DFT results

KSrCrF6 [P-31c]
functional: r2SCAN+U
electron mass (in the ab plane): 28 m_e
electron mass (along c): 22 m_e